First-principles data

With r2SCAN, we obtain for N on C's site with added H near the interface of nitrided SiO2 on the polar faces of 4H-SiC (1.4 Å deep on the 4H-SiC side of interface 1, nitrided SiO₂/Si-face 4H-SiC(0001)) (remark: one site in one model; not checked against measurements) a binding energy (positive if bound) relative to interstitial H 4.9 Å into the 4H-SiC, Fermi level at the CBM of 4H-SiC of 0.84 eV.